DFT results

Compound  Space group  Functional  Remark  Energy of formation [eV/atom]
CsSbTe2  R3m  rMS-RPBEl  -  -0.51
CuNiPtFe  I-4m2  r2SCAN+rVV10  doubtful: it includes the strain energy of another functional's geometry  -0.20